{"formula": "DyVO4", "sg": "I41/amd", "xc": "HSE06 hybrid DFT", "magnetic moment per atom [μB/atom]": 0.83}